Within HSE, LiLuO2 (space group R-3m, No. 166) is found to have a computed direct band gap of 6.30 eV.
Within AMSET without the carriers' screening of phonons (r2SCAN's bands fitted to HSE06's, with spin-orbit coupling), InGa2AsTe3 (space group Cm, No. 8) (temperature: 300, bands: hse06, carriers: holes, doping: 19) is found to have an AMSET-calculated hole mobility μh at 300 K of 70 cm² V⁻¹ s⁻¹, an AMSET hole mobility along the second-best axis at 300 K of 68 cm² V⁻¹ s⁻¹, a polar optical phonon (POP) fraction of intrinsic hole scattering at 300 K of 93 %, an intrinsic hole–polar-phonon scattering rate at 300 K of 35.9 per ps, a hole drift mobility μ computed using AMSET at a carrier density of 10¹⁹ cm⁻³ and 300 K of 46 cm² V⁻¹ s⁻¹ and an AMSET-predicted p-type electrical conductivity at a carrier density of 10¹⁹ cm⁻³ and T = 300 K of 74 S/cm.